- Li4CoSbO6 (space group C2): r2SCAN+rVV10 nuclear quadrupole coupling constant (NQCC) of ¹²¹Sb 1.50 mm/s
- honeycomb layered Na3Co2SbO6: r2SCAN+rVV10 nuclear quadrupole coupling constant (NQCC) of ¹²¹Sb 1.13 mm/s